DFT results

| crystal | space group | functional | formation energy [eV per atom] |
|---|---|---|---|
| La$_{3}$Ge$_{2}$IBr$_{2}$ | C2/m, no. 12 | r²SCAN+rVV10 | -1.55 |